| formula | symmetry | method | remark | result | observed |
|---|---|---|---|---|---|
| EuLi<sub>2</sub>GeO<sub>4</sub> | I-42m | r²SCAN | - | maximum local magnetic moment 6.74 μB; saturation magnetization 0.88 T; energy advantage of parallel spin alignment over the best alternative arrangement 1 meV per magnetic atom | - |
| ReMg<sub>2</sub>O<sub>4</sub> | Imm2 | r²SCAN | - | maximum local magnetic moment 0.83 μB; saturation magnetization 0.00 T; energy advantage of parallel spin alignment over the best alternative arrangement -99 meV per magnetic atom | - |
| MnCsCl<sub>4</sub> | P4/mbm | r²SCAN+U | - | maximum local magnetic moment 3.82 μB; saturation magnetization 0.00 T; energy advantage of parallel spin alignment over the best alternative arrangement -4 meV per magnetic atom | - |
| Cr2Nb4O13 | C2/m | r²SCAN+U | - | maximum local magnetic moment 2.39 μB; saturation magnetization 0.00 T; energy advantage of parallel spin alignment over the best alternative arrangement -1 meV per magnetic atom | - |
| Al<sub>15</sub>Cr<sub>3</sub>Ta<sub>2</sub> | Fmmm | GGA-PBE | - | maximum local magnetic moment 1.73 μB; saturation magnetization 0.00 T; Fermi-level spin polarization magnitude 0.0 %; energy advantage of parallel spin alignment over the best alternative arrangement -38 meV per magnetic atom | - |
| MnCs<sub>3</sub>O<sub>4</sub> | Imm2 | r²SCAN+U | the magnetic order is undecided | maximum local magnetic moment 1.56 μB; saturation magnetization 0.12 T; energy advantage of parallel spin alignment over the best alternative arrangement 0.0 meV per magnetic atom | - |
| Os<sub>4</sub>EuB<sub>4</sub> | P4<sub>2</sub>/n | GGA-PBE | - | maximum local magnetic moment 6.50 μB; saturation magnetization 0.00 T; Fermi-level spin polarization magnitude 0.0 %; energy advantage of parallel spin alignment over the best alternative arrangement 0.0 meV per magnetic atom | - |
| lanthanum chromate(V) | I4<sub>1</sub>/amd | r²SCAN | - | maximum local magnetic moment 0.73 μB; saturation magnetization 0.00 T; energy advantage of parallel spin alignment over the best alternative arrangement -11 meV per magnetic atom | - |
| V6NiTe | Pm-3 | GGA-PBE | - | maximum local magnetic moment 0.26 μB; saturation magnetization 0.19 T; Fermi-level spin polarization magnitude 24 %; energy advantage of parallel spin alignment over the best alternative arrangement 1 meV per magnetic atom | - |
| rhenium tetrachloride | Cmce | r²SCAN+rVV10 | - | maximum local magnetic moment 1.55 μB; saturation magnetization 0.00 T; energy advantage of parallel spin alignment over the best alternative arrangement -86.1 meV per magnetic atom | - |
| rhombohedral iron(III) fluoride | - | r²SCAN+U | - | maximum local magnetic moment 4.08 μB; saturation magnetization 0.00 T; energy advantage of parallel spin alignment over the best alternative arrangement -135 meV per magnetic atom | ordered moment 4.45 μB (rhombohedral, for Fe, neutron diffraction), saturation magnetisation 0.004 T (300 K) |
| molybdenum trifluoride | R-3c | r²SCANh | - | maximum local magnetic moment 1.71 μB; saturation magnetization 0.00 T; energy advantage of parallel spin alignment over the best alternative arrangement -35 meV per magnetic atom | ordered moment 3 μB (distorted ReO3 type, for Mo) |